Calculated properties

r²SCAN gives Mn5ZnGa4 [P-1] a shear modulus μ of 58 GPa and a modulus of elasticity in tension of 145 GPa.

r²SCAN predicts that Hf5Si4 [P41212] has a shear modulus μ of 95 GPa and a modulus of elasticity in tension of 236 GPa.

r2SCAN+rVV10 gives YHfNi [Cmcm] a shear modulus μ of 33 GPa and a modulus of elasticity in tension of 87 GPa.

r²SCAN predicts that Hf2Zr2N3 [C2/m] has a shear modulus μ of 117 GPa and a modulus of elasticity in tension of 299 GPa.

r2SCAN+rVV10 gives CuInGeSe4 [I-4] a shear modulus μ of 20 GPa and a modulus of elasticity in tension of 52 GPa.

r²SCAN gives Ca3In2O6 [Pbam] a shear modulus μ of 54 GPa and a modulus of elasticity in tension of 139 GPa.

r2SCAN+rVV10 gives Ag2Au3 [P4/m] a shear modulus μ of 31 GPa and a modulus of elasticity in tension of 86 GPa.

r²SCAN gives Sr2P6O17 [P21] a shear modulus μ of 27 GPa and a modulus of elasticity in tension of 63 GPa.

r²SCAN gives CaIrIn4 [Pmma] a shear modulus μ of 40 GPa and a modulus of elasticity in tension of 101 GPa.

r²SCAN gives K2Hg3Ge2Se8 [Aea2] a shear modulus μ of 9 GPa and a modulus of elasticity in tension of 23 GPa.

r²SCAN predicts that InSiO3 [P-31m] has a shear modulus μ of 56 GPa and a modulus of elasticity in tension of 147 GPa.

r²SCAN gives Li4MgPd6Ag4Si16 [F-43m] a shear modulus μ of 57 GPa and a modulus of elasticity in tension of 135 GPa.

r2SCAN+U predicts that V3O7(OH) [P21/m] has a shear modulus μ of 25 GPa and a modulus of elasticity in tension of 61 GPa.

r²SCAN predicts that double perovskite barium indium niobate has a shear modulus μ of 87 GPa and a modulus of elasticity in tension of 221 GPa.

r²SCAN gives Y4GaS3 [I4/mmm] a shear modulus μ of 56 GPa and a modulus of elasticity in tension of 137 GPa.

r²SCAN predicts that lanthanum silver oxysulfide [P4/nmm] has a shear modulus μ of 38 GPa and a modulus of elasticity in tension of 98 GPa.

r²SCAN gives ZrRh [Cmcm] a shear modulus μ of 33 GPa and a modulus of elasticity in tension of 92 GPa.

r2SCAN+U predicts that MgFeCrO4 [P4122] has a shear modulus μ of 86 GPa and a modulus of elasticity in tension of 225 GPa.

r2SCAN+U predicts that Ba2Cu7(AsO4)6 [P-1] has a shear modulus μ of 39 GPa and a modulus of elasticity in tension of 102 GPa.

r²SCAN gives InCrTeO6 [P321] a shear modulus μ of 88 GPa and a modulus of elasticity in tension of 227 GPa.

r²SCAN gives SrCuF4 [I4/mcm] a shear modulus μ of 28 GPa and a modulus of elasticity in tension of 74 GPa.

r2SCAN+rVV10 gives Sr2Mg(BO3)2 [C2/m] a shear modulus μ of 56 GPa and a modulus of elasticity in tension of 144 GPa.

r²SCAN predicts that NaAlTi3O8 [Cm] has a shear modulus μ of 87 GPa and a modulus of elasticity in tension of 227 GPa.

r²SCAN gives Mn6Si2B [P-62m] a shear modulus μ of 104 GPa and a modulus of elasticity in tension of 247 GPa.

r²SCAN gives Zr3RhN [Cmcm] a shear modulus μ of 76 GPa and a modulus of elasticity in tension of 198 GPa.

r²SCAN gives HfTi2Sb [P42/mmc] a shear modulus μ of 54 GPa and a modulus of elasticity in tension of 139 GPa.

r²SCAN gives ScNb2O6 [P42/mnm] a shear modulus μ of 90 GPa and a modulus of elasticity in tension of 237 GPa.

r2SCAN+rVV10 predicts that silicon ditelluride [C2/c] has a shear modulus μ of 13 GPa and a modulus of elasticity in tension of 33 GPa.

r2SCAN+rVV10 gives orthorhombic palladium diselenide a shear modulus μ of 22 GPa and a modulus of elasticity in tension of 57 GPa.

r²SCAN predicts that magnesium metaborate [C2/c] has a shear modulus μ of 102 GPa and a modulus of elasticity in tension of 253 GPa.

r²SCAN predicts that NdCu4Ag [F-43m] has a shear modulus μ of 37 GPa and a modulus of elasticity in tension of 100 GPa.

GGA-PBEsol gives La3Se4 [I-43d] a shear modulus μ of 33 GPa and a modulus of elasticity in tension of 86 GPa.